DFT results

A Ga atom (bonded to 4 O and 1 H; to 4 O without the defect; 1.78 Å from the defect) at an O vacancy holding one H (charge +1; as H on metal; the missing O was bonded to 3 Ga; nearest metals Ga at 1.8 Å, Ga at 2.2 Å, Ga at 2.3 Å, Ga at 3.1 Å and Ga at 3.6 Å) in amorphous Ga2O3 was studied in DFT (r2SCAN) (remark: such values missed their lab check; a learned potential made the glass), where its quadrupole coupling C_Q of ⁷¹Ga equals -26.4 MHz and its field-gradient asymmetry η equals 0.35.

Within r2SCAN with semicore states, a Ga atom (bonded to 5 O at 1.83 to 2.28 Å) in amorphous indium-gallium oxide (1:5 In:Ga) (undefected host, quenched structure no. 4) (remark: such values missed their lab check; a learned potential made the glass) is found to have a quadrupole coupling C_Q of ⁷¹Ga of -17.8 MHz.

Within DFT (r2SCAN), a Ga atom (bonded to 5 O; 3.98 Å from the defect) at interstitial H (charge +1; as a hydroxyl; nearest metals Ga at 2.4 Å, Zn at 2.5 Å, Ga at 3.0 Å, Ga at 3.1 Å and Ga at 3.2 Å) in amorphous gallium-zinc oxide (5:1 Ga:Zn) (remark: such values missed their lab check; a learned potential made the glass) is found to have a quadrupole coupling C_Q of ⁷¹Ga of 11.9 MHz and a field-gradient asymmetry η of 0.57.

A Ga atom (bonded to 4 O; 3.66 Å from the defect) at an O vacancy (charge 0; the missing O was bonded to 2 Ga and 1 Zn; nearest metals Ga at 1.2 Å, Ga at 1.5 Å, Zn at 2.7 Å, Ga at 3.5 Å and Zn at 3.6 Å) in amorphous gallium-zinc oxide (2:1 Ga:Zn) was studied in LAK on r2SCAN geometries (remark: such values missed their lab check; a learned potential made the glass; includes a lasting rearrangement of the glass), where its quadrupole coupling C_Q of ⁷¹Ga equals -12.6 MHz.